Computed values

Task: estimate the DFT-PBEsol result for neutral interstitial iridium in AgIn3IrPdY3 [No. 143] (27-atom cell).
Answer: density of states within about 0.4 eV of the Fermi level 0.532 states/eV per atom

Task: estimate the r2SCAN+rVV10 result for an indium-on-tin substitution in SSeSn [No. 186] (1 in 8).
Answer: substitution energy 0.4 eV

Task: estimate the PBEsol+D3 result for B2Ba2CaS6 (100) [No. 12] (9.9 Å film).
Answer: electron affinity 2.2 eV

Task: estimate the PET-OMat-S (machine-learned potential) result for a lead-on-indium substitution (site 2 of 2) in In3Sc12Zn [No. 123] (1 in 6).
Answer: substitution energy 0.0 eV

Q: What does DFT-PBEsol give for MoNi2Si3 [No. 160]?
A: The volume is 14 Å³/atom.

Task: estimate the LAK result for the (001) surface of MgS2 [Pa-3] (9.1 Å film).
Answer: electron affinity 2.8 eV

Task: estimate the DFT-HSE06 result for a hafnium-on-lutetium substitution in CuLuO2 [No. 194] (1 in 8) (remark: doubtful: it includes the strain energy of another functional's geometry).
Answer: substitution energy 2.3 eV

Q: What does optB86b-vdW give for PtSe3TeTi [No. 156]?
A: The density of states within about 0.4 eV of the Fermi level is 0.489 states/eV per atom.

Q: What does rVV10 give for a two-dimensional crystal of GeSbTe3 [No. 11] (1 layer)?
A: The calculated band gap is 0.0 eV.

Task: estimate the DFT-r2SCAN result for a neutral vacancy on the copper sublattice in AlCuPt2 [No. 47] (32-atom cell).
Answer: mean outward shift of the defect site's first shell of neighbours -0.027 Å and largest shift of a host atom 0.043 Å

Task: estimate the vdW-DF3-opt2 result for Ge substituting for Al in Zn3GaAlN4 [Cc] (25% Ge).
Answer: calculated widest gap near the Fermi level 0.752 eV and calculated gap between filled and empty levels 0.000 eV

Task: estimate the r2SCAN+SOC result for IrPd2Sn4 (10-11) [No. 166] (10.8 Å film).
Answer: density of states within about 0.2 eV of the Fermi level 0.485 states/eV per atom